Q: What does HSE06 give for neutral Li in an interstitial position (Liᵢ) in β-tin nitride (space group P6₃/m) (cell size N_atoms = 28) (remark: doubtful)?
A: The net spin moment of the cell is 0.000 μB and the largest spin moment on one atom is 0.000 μB.

Task: estimate the r2SCAN0 result for the neutral Si vacancy (V(Si)) in N₈Si₃Zr₃ (space group R3) (cell size N_atoms = 28) (remark: doubtful).
Answer: calculated widest gap near the Fermi level 2.428 eV

Q: What does PBE give for the (1 0 0) β-gallium oxide surface (space group C2/m) (film thickness 6.0 Å)?
A: The ionization potential is 7.15 eV.

Q: What does r2SCAN give for half-Heusler GePtTi?
A: The formation energy is -0.98 eV/atom.